crystal; space group; case; functional; result; experimental value
rhombohedral CuGePSe; R3m; -; DFT (r2SCAN); "density 5.02 g/cm³; energy above competing phases 23 meV/atom; cohesive energy 3.62 eV/atom; states at Fermi level 0.12 per eV per atom"; -
monoclinic CoSi; P21/c; -; DFT (r2SCAN); "density 6.87 g/cm³; energy above competing phases 22 meV/atom; cohesive energy 5.14 eV/atom; states at Fermi level 0.20 per eV per atom"; CoSi (B20, P213): density = 6.5 g/cm³
hexagonal Cu2O5Ti; P63/mmc; -; DFT (r2SCAN); "density 4.55 g/cm³; energy above competing phases 332 meV/atom; cohesive energy 4.64 eV/atom; states at Fermi level 0.50 per eV per atom"; -
orthorhombic H3Pr; Imm2; -; DFT (r2SCAN); "density 5.68 g/cm³; energy above competing phases 32 meV/atom"; H3Pr (amorphous): density = 5.5 g/cm³
orthorhombic O2PdTi; Cmcm; -; r2SCAN+U; "density 6.09 g/cm³; energy above competing phases 139 meV/atom; states at Fermi level 0.33 per eV per atom"; -
tetragonal AlCrV; I4mm; -; DFT (r2SCAN); "density 5.14 g/cm³; cohesive energy 4.13 eV/atom"; -
CaFeO3; R-3c; -; r2SCAN+U; "density 4.46 g/cm³; energy above competing phases 9 meV/atom; states at Fermi level 0.11 per eV per atom"; -
orthorhombic CdFe4O12V2; Cmce; -; r2SCAN+U; "density 4.51 g/cm³; energy above competing phases 66 meV/atom"; -
orthorhombic As2CCa5; Cmcm; -; DFT (r2SCAN); "density 2.33 g/cm³; energy above competing phases 138 meV/atom; cohesive energy 3.77 eV/atom; states at Fermi level 0.28 per eV per atom"; -
trigonal Au6LiSn9; P3m1; -; DFT (r2SCAN); "density 9.83 g/cm³; energy above competing phases 31 meV/atom; cohesive energy 3.37 eV/atom; states at Fermi level 0.37 per eV per atom"; -
Co2IrO4; Pbca; -; r2SCAN+U; "density 7.95 g/cm³; energy above competing phases 117 meV/atom"; -
orthorhombic CaFeO4Ru; Pnma; -; r2SCAN+U; "density 5.72 g/cm³; energy above competing phases 79 meV/atom"; -
tetragonal Al2S4Zn; I-4; spin polarization neglected; r2SCAN+rVV10; "density 2.86 g/cm³; cohesive energy 4.27 eV/atom"; Al2S4Zn (wurtzite, P63mc): density = 2.727 g/cm³ (prepared at 1100 C, X-ray diffraction)
CrZrSe3F; C2/m; -; r2SCAN+rVV10; "density 5.27 g/cm³; energy above competing phases 48 meV/atom; cohesive energy 4.86 eV/atom; states at Fermi level 0.03 per eV per atom"; -
rocksalt CaTe; Fm-3m; -; DFT (r2SCAN); "density 4.29 g/cm³; energy above competing phases -1006 meV/atom; cohesive energy 4.10 eV/atom"; density = 4.33 g/cm³ (B1), cohesive energy = 662 kJ/mol, or 3.43 eV per atom (heats of formation)
monoclinic NiTe4Ti; P2/c; -; r2SCAN+rVV10; "density 6.62 g/cm³; energy above competing phases 65 meV/atom; cohesive energy 3.78 eV/atom; states at Fermi level 0.49 per eV per atom"; -
VPdZn6; P4/mmm; -; DFT-PBEsol; "density 8.29 g/cm³; energy above competing phases 86 meV/atom; states at Fermi level 0.40 per eV per atom"; -
CuTcO3; Cc; -; r2SCAN+U; "density 6.61 g/cm³; energy above competing phases 90 meV/atom"; -
CuInSn2SiN4; P21/c; -; r2SCAN+rVV10; "density 6.51 g/cm³; energy above competing phases 148 meV/atom; cohesive energy 4.44 eV/atom"; -
tetragonal CuFeMnRuTi2; P4/nmm; -; DFT (r2SCAN); "density 7.44 g/cm³; energy above competing phases 82 meV/atom; cohesive energy 4.89 eV/atom; states at Fermi level 0.51 per eV per atom"; -
tetragonal As2SnSr; I-42d; -; r2SCAN+rVV10; "density 4.99 g/cm³; cohesive energy 3.55 eV/atom"; -
orthorhombic NiO5Sr4; Pmmn; -; r2SCAN+U; "density 5.13 g/cm³; energy above competing phases 49 meV/atom"; -
triclinic O5SrTeTi; P-1; -; DFT (r2SCAN); "density 4.80 g/cm³; energy above competing phases 87 meV/atom; cohesive energy 5.36 eV/atom"; -
orthorhombic NbNi2Sn; Cmcm; spin polarization neglected; DFT (r2SCAN); "density 8.95 g/cm³; cohesive energy 4.92 eV/atom; states at Fermi level 0.51 per eV per atom"; NbNi2Sn (AlCu2Mn type, Fm-3m): density = 9.34 g/cm³ (powder, X-ray density)
Ta2Ir6C; Fm-3m; -; DFT (r2SCAN); "density 20.01 g/cm³; energy above competing phases 377 meV/atom; cohesive energy 7.65 eV/atom; states at Fermi level 0.49 per eV per atom"; -
monoclinic Ag2Ir2O5; C2/m; -; DFT (r2SCAN); "density 10.52 g/cm³; energy above competing phases 48 meV/atom; cohesive energy 4.43 eV/atom; states at Fermi level 0.45 per eV per atom"; -
cubic GaHf3Mn2N; Fd-3m; -; DFT (r2SCAN); "density 11.14 g/cm³; energy above competing phases -4 meV/atom; cohesive energy 5.55 eV/atom; states at Fermi level 0.46 per eV per atom"; -
triclinic CuNO6W; P-1; -; r2SCAN+rVV10; "density 5.52 g/cm³; energy above competing phases 72 meV/atom; cohesive energy 5.07 eV/atom"; -
monoclinic La2Pd2S5; C2/m; -; r2SCAN+rVV10; "density 5.39 g/cm³; energy above competing phases 77 meV/atom; cohesive energy 5.18 eV/atom"; -
trigonal GaN2Sc; P3m1; -; DFT (r2SCAN); "density 5.06 g/cm³; cohesive energy 5.34 eV/atom"; -
β-H3KSi; Pnma; -; DFT (r2SCAN); "density 1.47 g/cm³; energy above competing phases 42 meV/atom; cohesive energy 2.69 eV/atom"; -
monoclinic Ag2CdO4Pb; C2/m; -; DFT (r2SCAN); "density 7.83 g/cm³; energy above competing phases -6 meV/atom; cohesive energy 3.40 eV/atom; states at Fermi level 0.07 per eV per atom"; -